We ran DFT-LDA on a neutral Hf vacancy in Ti2HfCN2 in P-3m1 (24-atom cell) and found that its density of states within about 0.4 eV of the Fermi level is 0.215 states/eV per atom. We ran EAM (force field) on CuPt in P4/mmm and found that its bulk modulus is 194 GPa. We ran rev-vdW-DF2 on a 2D slab of BrSb$_2$ScSe$_4$ and found that its calculated band gap is 0.84 eV. When the (11-20) surface of InAl4Sb5 in R3m (6.6 Å film) is calculated with DFT-LDA (remark: doubtful: the gap is so narrow that the bands may be crossed or inverted), the calculated smallest direct gap is 0.169 eV. When the (0001) facet of AgLi$_3$ in P6$_3$/mmc (4.6 Å thick) is calculated with DFT (PBEsol), the density of states within about 0.2 eV of the Fermi level is 0.500 states/eV per atom. When a 2D slab of ordered InSe$_{0.75}$S$_{0.25}$ in Cm (1L) is calculated with HSE06@PBE (remark: doubtful), the ionization energy is 6.43 eV. When a neutral Hf vacancy in Hf2S in P63/mmc (24-atom cell) is calculated with PW91, the density of states within about 0.4 eV of the Fermi level is 0.508 states/eV per atom. We ran PET-OMat-S (machine-learned potential) on vanadium substituting for niobium in ordered Ta$_{0.5}$Nb$_{0.5}$C in R-3m (substituted fraction x = 1/7) and found that its substitution energy is 0.43 eV. We ran DFT (PBEsol) on the (010) facet of Al$_2$Ga$_2$Sr in Imm2 (4.5 Å thick) and found that its mean distance to the nearest neighbour is 2.766 Å, its distance between the film's outermost nuclei is 2.351 Å and its shortest distance between two atoms is 2.590 Å. When a slab cut parallel to the (110) plane of gallium(III) phosphide (GaP) (roughly 8 angstroms thick) is calculated with DFT (PBEsol), the electron affinity is 4.24 eV. We ran PBE+D3(BJ) on a 2D slab of bismuth tribromide (BiBr$_3$) in P-31m (2L) and found that its electron affinity is 4.28 eV. We ran DFT-LDA on a 2D slab of ordered Zn$_{0.75}$Cd$_{0.25}$Cl$_2$ in R-3m (1L) and found that its formation energy is -1.28 eV per atom. Experimentally, Sn (I41/amd) has a mean surface energy of 0.685 J/m² (solid-vapour, at the melting point). When the (101) facet of white tin (tin) (14.2 Å thick) is calculated with DFT (PBE), the surface energy is 0.37 J/m². When V2MnFe in P4/mmm is calculated with MACE-MPA-0 (machine-learned potential) (remark: without LO-TO splitting), the highest zone-center phonon is 317 cm⁻¹. When ordered Mg$_{0.25}$Zn$_{0.75}$Cl$_2$ in P1 is calculated with LAK (remark: doubtful: it includes the strain energy of another functional's geometry), the energy of mixing from ZnCl2 and MgCl2 in the Pna21 structure is 0.620 meV/atom. We ran DFT (PBEsol) on neutral carbon at an interstitial site (C$_{\mathrm{i}}$) in fcc copper (27 atoms per supercell) and found that its largest shift of a host atom is 0.102 Å. When a neutral W-on-Ti antisite in WTiC2 in R-3m (28-atom cell, from the pure elements) is calculated with DFT-LDA (remark: doubtful: it includes the strain energy of another functional's geometry), the formation energy is 2.57 eV. We ran DFT (PBEsol) on niobium substituting for molybdenum (NbMo) in MoN$_3$TaW in R3 (substituted fraction x = 1/4) and found that its density of states within about 0.4 eV of the Fermi level is 0.433 states/eV per atom. When AlInPSb in P3m1 is calculated with PET-MAD-S 1.6 (machine-learned potential), the bulk modulus is 57 GPa. When the (100) facet of BiNbO$_8$Si$_2$ in I-4m2 (10.3 Å thick) is calculated with PBE0@PBE, the calculated band gap is 4.09 eV. When the (010) surface of CoNiCu in Imm2 (3.6 Å film) is calculated with r2SCAN meta-GGA, the density of states within about 0.2 eV of the Fermi level is 0.659 states/eV per atom, the spin polarisation near the Fermi level is -56.90 % and the largest spin moment on one atom is 2.043 μB. When tantalum substituting for tin (TaSn) (site 1 of 2) in CdO$_6$Sn$_2$Zn in R3 (substituted fraction x = 1/8) is calculated with DFT (PBEsol), the substitution energy is -3.20 eV. As measured, CsI3 (Pnma) has a formation enthalpy of -361 kJ/mol, or -0.935 eV/atom (orthorhombic). We ran PBEsol+D3(BJ) on CsI3 in Pnma (remark: doubtful: it includes the strain energy of another functional's geometry) and found that its formation energy is -1.25 eV per atom. We ran r2SCAN meta-GGA on ordered Ga$_{0.5}$Al$_{0.5}$Sb in R3m (remark: doubtful: it includes the strain energy of another functional's geometry) and found that its formation energy is -0.24 eV per atom.